First-principles data

## diamond cubic Si (Fd-3m), Ge on Si's site next to interstitial F, charge +1, C1 but nearly Cs symmetry, atom: the defect's F, with 2 Si as neighbours
r2SCAN results
highest local vibrational mode (LVM) frequency with only this atom allowed to move: 553 cm⁻¹
single-atom vibrational frequency along the axis of intermediate stiffness with all other atoms frozen: 115 cm⁻¹
Einstein-oscillator wavenumber ν̃_E for one atom vibrating along its axis of smallest force constant in an otherwise rigid lattice: 104 cm⁻¹

## amorphous Al2O3 film on amorphous SiO2, Al atom (bonded to 4 O at 1.73 to 1.78 Å; 4.8 Å from the defect's centre; 0.9 Å into the amorphous Al2O3 from the interface) at interstitial H (charge -1; 0.5 Å into the amorphous Al2O3 from the interface) in a stack
PBEsol ΔSCF on HSE06 geometries results
remark: atoms' shifts narrowly missed their lab check; one small model of the interface; includes a wider rearrangement of the stack; the frozen core made Al's shifts 12% off in test molecules; not converged with the cell's size
Al 2p core-level shift (CLS) referenced to the same atom in the defect-free cell: -0.32 eV
Al 2p chemical shift due to initial-state effects, relative to the same atom in the defect-free system: -0.31 eV

## InGaZnO4 (amorphous, quench rate = 270 K/ps), O atom (bonded to 2 In and 1 Ga; to 3 In and 1 Ga without the defect; 3.22 Å from the defect) at an O vacancy holding two H (charge +2; as one H on metal and a hydroxyl; the missing O was bonded to 2 In and 1 Ga; nearest metals Ga at 1.8 Å, In at 2.4 Å, Zn at 2.9 Å, In at 3.0 Å and In at 3.7 Å)
HSE06 on r2SCAN geometries results
remark: such values missed their lab check; a learned potential made the glass
¹⁷O quadrupole coupling C_Q (eQV_zz/h): 4.38 MHz

## (0001) surface of wurtzite CoO bearing 5.7 bridging OH groups per square nanometre, representing cobalt native oxide, reaction H2 → H* + H*, slab cell with a surface area of 1.40 nm²
HSE06-D3(BJ)//r2SCAN+rVV10 results
remark: r2SCAN+rVV10 missed its lab check on barriers
reaction barrier from the adsorbed state: 0.43 eV
ΔE_TS (vs. separated reactants): 0.31 eV

## oxidation of the Si–Ge bond in the SiGe cluster model Si(SiH3)2(OH)-GeH3 by H2O2 in aqueous solution, 3 extra explicit H2O, [etchant] = 1 M, multistep oxidation pathway
ωB97M-V/SMD//B3LYP-D4 results
remark: this method missed its lab check; the change with temperature is unreliable; ωB97M-V's barriers for Ge and SiGe are far above those from measured etch rates
free energy of activation ΔG_act (80 °C, max. rise from reactants or any prior minimum): 103.1 kJ/mol
log₁₀(k_TST/s⁻¹) per bond (80 °C, [etchant] = 1 M): -2.4

## gas-phase reaction Al2(CH3)6 → 2 Al(CH3)3
ωB97M(2)//PBE0-D3(BJ) results
remark: not checked against measurements
enthalpy of dissociation at 298 K: 82.2 kJ/mol

## atomic C overlayer on the Al-terminated γ-TiAl(110) surface, lateral cell area: 1.37 nm²
rev-vdW-DF2 results
remark: the surface itself rearranges; at best metastable in rev-vdW-DF2; lies above a mixture of thinner and denser layers in rev-vdW-DF2
work function Φ at 8.8 nm⁻²: 4.41 eV

## bare W(110), surface W atom (bonded to 10 W, and to 2 C of the adsorbate; 0.1 Å above the adsorbate-free surface's top heavy atom; one of 3 alike) beside the adsorbed product of the step aniline → NHPh* + H* (aniline dissociates at a bond to H), coverage 0.88 per nm²
r2SCAN+rVV10 results
remark: the product may have lower forms
length of the shortest tungsten–tungsten bond: 2.73 angstrom
longest W–W bond length: 3.19 angstrom
shortest surface–adsorbate W–C distance: 2.25 angstrom
d_max(W–C_ads): 2.49 angstrom

## tetragonal (P42/nmc) Hf0.5Zr0.5O2 doped with 6.25 at.% Ti (cation basis), polar-phase (001) in-plane lattice, ε_∥ = +1%, this phase in its lowest-energy epitaxial orientation, single quasirandom Hf15Zr15Ti2O64 supercell
r2SCAN+rVV10 results
remark: the tetragonal cell is distorted, and is tetragonal only on average
volume per cation site: 33.84 Å³
mean biaxial stress (tension positive): 1.4 GPa

## In-Ga-Zn oxide (amorphous, 1:3:6 metal atomic ratio), O atom (bonded to 1 Ga and 3 Zn at 1.89 to 2.05 Å), no defects, quench #2
r2SCAN results
remark: such values missed their lab check; a learned potential made the glass
¹⁷O quadrupole coupling C_Q (eQV_zz/h): -1.86 MHz
electric-field-gradient (EFG) asymmetry η: 0.57

## TiN(100) (clean surface), O atom (bonded to 2 H, and to Ti of the surface) of intact adsorbed H2O, areal coverage of 0.86 per square nanometer
PBEsol ΔSCF on r2SCAN+rVV10 geometries results
remark: its lab check passed, but had no case like this
E_B(O 1s) (E_F = 0, calibrated to one experimental line): 534.08 eV

## polar orthorhombic (Pca21) HfO2 with Mg on 3.12% of the cation sites and compensating vacancies on 1.56% of the O sites, clamped to the polar phase's (111) plane at 0% biaxial strain, in its own lowest orientation, one quasi-random Hf31MgO63 cell
r2SCAN+rVV10 results
remark: not checked against measurements
smallest pseudocubic lattice constant: 5.021 angstrom
intermediate edge length of the pseudocubic cell: 5.052 angstrom
longest pseudocubic lattice constant: 5.225 angstrom

## reaction Al(C2H5)2(EtCp)* → Al(C2H5)(EtCp)* + C2H5* on Al-terminated RuAl(100)
rev-vdW-DF2 results
remark: this method puts whole depositions too far uphill
surface reaction energy ΔE, each adsorbate in its own cell: 0.02 eV

## polar o-Hf0.5Zr0.5O2 with 6.25% of the cations replaced by La and 1.56% of the O sites left vacant as compensation, polar-phase (111) in-plane lattice, ε_∥ = +2%, this phase in its lowest-energy epitaxial orientation, single quasirandom Hf15Zr15La2O63 supercell
r2SCAN+rVV10 results
remark: not checked against measurements
smallest pseudocubic lattice constant: 5.109 angstrom
intermediate edge length of the pseudocubic cell: 5.141 angstrom
longest pseudocubic lattice constant: 5.323 angstrom

## isolated neutral Fe–Os atom pair, lowest electronic state found, relative to the separated-atom limit
scalar-relativistic ωB97M-V results
remark: not checked against measurements; lacks spin-orbit coupling, which matters here
pair interaction energy at an interatomic distance of 1.6 Å: 4.716 eV
pair interaction energy at an interatomic distance of 1.8 Å: 1.139 eV
pair interaction energy at an interatomic distance of 2 Å: -0.307 eV

## C54 TiSi2(001) / CsCl-type IrAl(110) junction, written from lowest layer to highest, supercell of 5:8 surface cells, strained by no more than 1.2%, each crystal's close-packed rows at 23° to those just beneath, a-axis shortest, c-axis longest
PBEsol with spin–orbit coupling + Landauer transport results
remark: the same calculation in r2SCAN missed its lab check on sharp joins of pure metals; an idealized interface
AR: 6.35 fΩ m²
average interface reflection coefficient for electrons coming from the TiSi2 below: 78.7 %
R̄ for electrons incident from the upper IrAl: 63.3 %
Landauer conductance per unit area: 0.1118 ×10¹⁵ S/m²